First-principles data

We ran r2SCAN+rVV10 on C₁₈H₃₂CuN₂O₈P₂ [P1̄, no. 2] and found that its mean electron mass is 28.00 m_e.
When C8H20AgBiI5N [P-1] is calculated with r2SCAN+rVV10, the hole mass (at 13° from a) is 1.7 m_e and the hole mass (at 13° from the normal to the ab plane) is 4.8 m_e.
When YSc2Al [Immm] is calculated with DFT-r2SCAN, the elastic constant (C44) is 25.5 GPa, the elastic constant (C55) is 58.7 GPa and the elastic constant (C66) is 61.3 GPa.
We ran DFT-HSE06 on Ba₂PtAs₃ [Fmmm, no. 69] and found that its theoretical band gap is 0.00 eV.
We ran DFT-r2SCAN on ScPt₂Zn₂ [P2₁/m, no. 11] and found that its electrons per atom (filled shells, Sc 3d) is 2.0, its band centre from the Fermi level (filled shells, Sc 3d) is -2.81 eV, its electrons per atom (filled shells, Pt 5d) is 9.2, its band centre from the Fermi level (filled shells, Pt 5d) is -3.47 eV, its electrons per atom (filled shells, Zn 3d) is 10 and its band centre from the Fermi level (filled shells, Zn 3d) is -7.56 eV.
We ran DFT-r2SCAN on EuAuIn₂ [Cmcm, no. 63] and found that its permittivity at 633 nm (ε1) is 0.35 and its permittivity at 633 nm (ε2) is 22.
When Zr2TiPd4Sb4 [I-42m] is calculated with DFT-r2SCAN, the distance to the next valence band is 0.31 eV.
When Ta₂Sb₂S₇ [Imm2, no. 44] is calculated with r2SCAN+rVV10, the bulk over shear modulus is 1.16, the longitudinal sound speed is 3.33 km/s, the transverse sound speed is 2.11 km/s, the mean sound speed is 2.32 km/s, the Debye temperature is 235 K and the minimum lattice thermal conductivity is 0.49 W/(m K).